Computed values

formula	symmetry	method	result
Tl2YScS4	P2/m	r2SCAN+rVV10	average Bader volume of Tl 28.4 Å^3; average Bader volume of Y 14.2 Å^3; average Bader volume of Sc 10.4 Å^3; average Bader volume of S 28.3 Å^3
RbFeInCl6	C2, No. 5	r2SCAN+U+rVV10	magnetic moment on the iron atom 3.62 μB
Y3Cu7Zn2	R-3m, No. 166	DFT (r2SCAN)	bulk modulus 103 GPa
Sc2CoIr	P4/mmm, No. 123	DFT (r2SCAN)	mean Bader charge on scandium atoms 1.53 e; mean Bader charge on cobalt atoms -1.28 e; mean Bader charge on iridium atoms -1.78 e